Within DFT (r2SCAN), La2AgPtO6 (space group C2/m) is found to have a DOS effective mass m_d* of the conduction band of 11 m0, an effective DOS N_c (T = 300 K) of 9.4e+20 per cm³, a separation between the lowest conduction band and the next one of the same spin of 1.86 eV, a hole effective mass m_p* of 3.9 m0, a m*_DOS,h of 4.0 m0 and a N_v at room temperature of 2e+20 per cm³.
Within DFT (r2SCAN), CaNiSn3 (space group Cmmm) is found to have a Fermi-level DOS including spin-orbit effects of 0.32 per eV per atom.
LaCuZn4 (space group P-6m2) was studied in DFT (r2SCAN), where its imaginary part of the interband dielectric function at 0.5 eV equals 70, its imaginary part of the interband dielectric function at 0.75 eV equals 45, its imaginary part of the interband dielectric function at 1 eV equals 33, its imaginary part of the interband dielectric function at 1.25 eV equals 24, its imaginary part of the interband dielectric function at 1.5 eV equals 21 and its imaginary part of the interband dielectric function at 2 eV equals 21.
SbAsF8 (space group P21/m) was studied in r²SCAN+rVV10 shifted to the HSE06 gap, where its refractive index at 589 nm nearly normal to the bc plane equals 1.50, its refractive index at 589 nm for light polarized along b equals 1.54 and its principal index of refraction at λ = 589 nm with vibration direction 3° from c equals 1.57.
Ti2Ta2Pt (space group I4/mmm) was studied in DFT (r2SCAN), where its 450 nm reflectance equals 53 %, its 550 nm reflectance equals 60 %, its 633 nm reflectance equals 66 % and its 650 nm reflectance equals 67 %.
Within DFT (r2SCAN), SrScPd2Al4 (space group Amm2) is found to have a D(E_F) of 0.55 per eV per atom.
CuSb2F8 (space group C2/m) was studied in hybrid DFT (HSE06), where its largest sphere-integrated Cu moment magnitude equals 0.81 μB.
K2AgCaCl5 (space group Cmc21) was studied in r²SCAN+rVV10, where its bulk elastic modulus equals 25 GPa.
Ti6FeS2 (space group P-62m) was studied in DFT (r2SCAN), where its average Ti Bader charge equals 0.96 e, its average Fe Bader charge equals -2.22 e and its average S Bader charge equals -1.76 e.
Within r²SCAN+U+rVV10, CsRbCuBr4 (space group P21) is found to have a volume of 34 Å^3/atom.
Within DFT (r2SCAN), KIrBeH6 (space group P312) is found to have a magnitude of e²qQ/h at the Be site of 0.814 MHz, a frequency of the uppermost Be NQR line of 0.407 MHz, a zz component of the H electric-field-gradient tensor in its principal axis system of 1.24 ×10²¹ V/m², a η of the EFG at H of 0.41, a magnitude of e²qQ/h at the H site of 0.085 MHz and a frequency of the uppermost H NQR line of 0.073 MHz.
LiAgPu2S4 (space group P2/m) was studied in DFT (r2SCAN), where its energy above the hull (EAH) equals 23 meV atom⁻¹, its cohesive energy equals 4.48 eV per atom, its calculated density equals 6.96 g/cc and its energy of formation including the spin-orbit interaction equals -1.618 eV per atom.
AsOF3 (arsenic oxytrifluoride) (space group P1) was studied in r²SCAN+rVV10, where its 11 component of the elastic stiffness tensor in Voigt notation equals 90.4 GPa, its 12 component of the elastic stiffness tensor in Voigt notation equals 8.9 GPa, its 13 component of the elastic stiffness tensor in Voigt notation equals 30.5 GPa, its 22 component of the elastic stiffness tensor in Voigt notation equals 35.7 GPa, its 23 component of the elastic stiffness tensor in Voigt notation equals 2.7 GPa and its 33 component of the elastic stiffness tensor in Voigt notation equals 27.3 GPa.
Within DFT (r2SCAN), Sc3Ir2Sn3 (space group P-62m) is found to have a reflection dip wavelength λ_dip of 510 nm and a reflectance at the dip minimum of 48 %.
Cu6Zn6Sn (space group Immm) was studied in DFT (r2SCAN), where its average QTAIM atomic volume of Cu equals 12.8 Å³, its average QTAIM atomic volume of Zn equals 13.5 Å³ and its average QTAIM atomic volume of Sn equals 21.7 Å³.
Within DFT (r2SCAN), Tm3Cu4Si4 (space group Immm) is found to have an imaginary part of the interband dielectric function at 3 eV of 16 and an imaginary part of the interband dielectric function at 5 eV of 9.7.
Within hybrid DFT (HSE06), CeVO4Cl (space group C2/m) is found to have a calculated direct band gap of 2.45 eV, a bandgap calculated with spin–orbit coupling (SOC) of 2.33 eV and a calculated minimum vertical band gap in the presence of SOC of 2.39 eV.
Within r²SCAN+U+rVV10, Cs2MnI2Br4 (space group I4/mmm) is found to have a magnitude of e²qQ/h at the Mn site of 28.6 MHz, a frequency of the uppermost Mn NQR line of 8.59 MHz, a zz component of the I electric-field-gradient tensor in its principal axis system of 75.7 ×10²¹ V/m², a η of the EFG at I of 0.00, a magnitude of e²qQ/h at the I site of 1260 MHz and a frequency of the uppermost I NQR line of 378 MHz.
Within hybrid DFT (HSE06), BiMg2MnO6 (space group Cmcm) is found to have a largest sphere-integrated Mn moment magnitude of 1.50 μB.
Cs3PrSm2Se6 (space group C2/m) was studied in r²SCAN+rVV10, where its DOS effective mass m_d* of the conduction band equals 1.2 m0, its effective DOS N_c (T = 300 K) equals 3.3e+19 per cm³, its gap to the next-higher conduction band equals 0.47 eV, its hole effective mass m_p* equals 0.82 m0, its m*_DOS,h equals 1.5 m0 and its N_v at room temperature equals 4.7e+19 per cm³.
Within r²SCAN+U, BiGaCrO5 (space group C2/c) is found to have a D(E_F) of 0.17 per eV per atom.
Rb3NaIr2O9 (space group P63/mmc) was studied in DFT (r2SCAN), where its ω_p equals 0.54 eV, its rms band velocity at the Fermi level equals 0.57 ×10⁵ m/s, its bulk resistivity × electron mean free path equals 101 ×10⁻¹⁶ Ω m², its min. plasma freq. equals 0.35 eV, its ħω_p (max) equals 0.62 eV and its best-axis ρλ equals 80.9 ×10⁻¹⁶ Ω m².
ScMgPd2 (space group Fm-3m) was studied in DFT (r2SCAN), where its occupation n_3d per Sc atom equals 1.8, its mean energy of the filled scandium 3d states measured from the Fermi level equals -2.59 eV, its occupation n_4d per Pd atom equals 9.4 and its mean energy of the filled palladium 4d states measured from the Fermi level equals -3.49 eV.
Within r²SCAN+rVV10, Rb3BAsP (space group Cc) is found to have an occupation n_4p per Rb atom of 6.0, an occupied Rb 4p band center relative to the valence band maximum of -11.64 eV, an occupation n_2p per B atom of 2.6, an occupation n_4s per As atom of 1.6, an occupied As 4s band center relative to the valence band maximum of -9.37 eV and an occupation n_4p per As atom of 4.2.